{"compound": "Ge(001) with an overlayer of GeO2", "system": "Ge atom (bonded to 3 O at 1.75 to 1.76 Å and 1 Ge at 2.47 Å; 1.4 Å from the defect's centre; 1.0 Å into the amorphous GeO2 from the interface) at an O vacancy (charge 0; 0.1 Å into the amorphous GeO2 from the interface) in a stack", "method": "r²SCAN ΔSCF on HSE06 geometries", "remark": "atoms' shifts narrowly missed their lab check; one small model of the interface", "Ge 2p core-level shift relative to the same atom in the defect-free structure [eV]": -0.70}
{"compound": "sapphire (alumina)", "system": "complex of a substitutional Ge impurity at the Al site and a substitutional Y impurity at the Al site, charge +1, atom: Ge with 6 O at 1.87 to 1.94 Å, part of the defect", "method": "r²SCAN ΔSCF", "remark": "such values missed their lab check", "ΔEB(Ge 2p) relative to Ge_Al (q = +1) [eV]": -0.19, "initial-state Ge 2p binding-energy shift with respect to the Ge_Al defect with charge +1 [eV]": -0.17, "Ge 2p XPS shift due to final-state effects (referenced to germanium substituting for aluminum in the +1 charge state) [eV]": -0.02}
{"compound": "diamond-cubic Ge", "space_group": "Fd-3m", "system": "Sb on Ge's site next to interstitial H, at the measured lattice, charge 0, atom: Ge with 1 H at 1.60 Å, 3 Ge at 2.42 Å and 1 Sb at 3.03 Å, 1.6 Å from the defect", "method": "HSE06 ΔSCF on r²SCAN geometries", "remark": "such values missed their lab check; one k-point can split like atoms by about 0.3 eV", "Ge 2p XPS chemical shift relative to the defect-free host [eV]": -0.23}
{"compound": "pseudomorphic Si0.5Ge0.5 on Si(001)", "system": "Ge atom (bonded to 3 Si at 2.40 to 2.69 Å and 1 Ge at 2.45 Å; 3.5 Å from the defect's centre; 4.7 Å into the Si0.5Ge0.5 from the interface) at a Ge vacancy (charge -2; 2.1 Å into the Si0.5Ge0.5 from the interface) in a stack", "method": "PBEsol ΔSCF on HSE06 geometries", "remark": "atoms' shifts narrowly missed their lab check; one small model of the interface", "Ge 2p core-level shift relative to the same atom in the defect-free structure [eV]": -0.74, "initial-state contribution to the Ge 2p core-level shift relative to the same atom without the defect [eV]": -0.65, "ΔEB^final(Ge 2p), screening term only, vs. the same atom without the defect [eV]": -0.09}
{"compound": "SiO2 on (001)-oriented Si0.75Ge0.25 strained to match the silicon lattice", "system": "Ge atom (bonded to 3 Si at 2.39 to 2.72 Å and 1 Ge at 2.43 Å; 2.1 Å from the defect's centre; 7.7 Å into the Si0.75Ge0.25 from the other interface) at a Si vacancy (charge -2; 8.9 Å into the Si0.75Ge0.25 from the interface) in a stack", "method": "PBEsol ΔSCF on HSE06 geometries", "remark": "atoms' shifts narrowly missed their lab check; one small model of the interface; the alloy is an ordered stand-in", "Ge 2p core-level shift relative to the same atom in the defect-free structure [eV]": -0.83, "initial-state contribution to the Ge 2p core-level shift relative to the same atom without the defect [eV]": -0.70, "ΔEB^final(Ge 2p), screening term only, vs. the same atom without the defect [eV]": -0.13}